According to DFT-r2SCAN, rhombohedral IrCo (10-11) in R-3m (9.1 Å film) (remark: doubtful: this method may have relaxed the cell to another structure than the given one) has a density of states within about 0.2 eV of the Fermi level of 0.914 states/eV per atom, a spin polarisation near the Fermi level of -16.80 % and a largest spin moment on one atom of 2.180 μB.
At the PET-OMat-S (machine-learned potential) level, Si-site Pb (4-fold site) in tetragonal Sr2MgPd4Si3 in P-4m2 (1 in 12) shows a substitution energy of 0.20 eV.
According to rev-vdW-DF2, neutral antisite P on the Zr sublattice (site 3 of 3) in monoclinic Zr5P2Se4 in C2/m (33-atom cell) has a density of states within about 0.4 eV of the Fermi level of 0.351 states/eV per atom.
At the MACE-MPA-0+D3(BJ) (machine-learned potential) level, Ga-site Cr (site 1 of 2) in γ-gallium selenide (1 in 14) shows a substitution energy of 1.86 eV.
According to DFT-HSE06, a neutral Au-site vacancy (4-fold site) in tetragonal La2AgAu3Sn4 in P-4m2 (30-atom cell, from the pure elements) (remark: doubtful: it includes the strain energy of another functional's geometry) has a formation energy of 1.33 eV.
At the DFT-PBEsol level, a (11-20) film of TiAuAl (about 11 Å thick) shows a density of states within about 0.2 eV of the Fermi level of 1.065 states/eV per atom.
At the DFT-HSE06 level, Rb-site Ra in monoclinic CsRbAgSb in P21/m (1 in 8) shows a calculated widest gap near the Fermi level of 1.519 eV and a calculated gap between filled and empty levels of 0.000 eV.
At the HISS level, Lu substituting for Y in YPt2Cu in I4/mmm (1 in 8) shows a density of states within about 0.4 eV of the Fermi level of 0.256 states/eV per atom.
According to DFT-HSE06, a slab cut parallel to the (001) plane of HfCrP (about 8 Å thick, with Zr for the outermost Hf) has a density of states within about 0.2 eV of the Fermi level of 0.283 states/eV per atom.
According to DFT-PBEsol, neutral antisite Te on the In sublattice (next to 6 Te) in triclinic In2HgTe2 in P-1 (30-atom cell) has a mean outward shift of the defect site's first shell of neighbours of 0.039 Å and a largest shift of a host atom of 0.190 Å.
At the MEAM (force field) level, hexagonal Fe3Pt (0001) in P63/mmc (14.9 Å film) shows a surface energy of 2.32 J/m2.
According to PET-MAD-S 1.6 (machine-learned potential), the (001) surface of YRe4Si2 in P42/mnm (8.2 Å film) has a surface energy of 3.04 J/m2.